monoclinic ZrO2, complex of a Mg-on-Zr substitution and a Ta-on-Zr substitution (Mg_Zr–Ta_Zr), charge -2, spin 1/2, about C1 symmetry, nucleus: Zr with 7 O at 2.07 to 2.26 Å, 3.47 Å from the atom with the most spin by PBEsol on HSE06 geometries (remark: not checked against measurements) -> CQ(⁹¹Zr) -21.5 MHz
HfZrO4 (Pc), Si on Hf's site next to Sr on Hf's site, polar orthorhombic phase, Hf and Zr in alternate (001) planes, charge -1, spin 1/2, about C1 symmetry, nucleus: Zr with 7 O at 2.05 to 2.27 Å, 2.27 Å from the atom with the most spin by PBEsol on HSE06 geometries (remark: this charge is never the stable one) -> CQ(⁹¹Zr) -44.3 MHz, integrated spin magnetization in the atom's Voronoi volume -0.008 electrons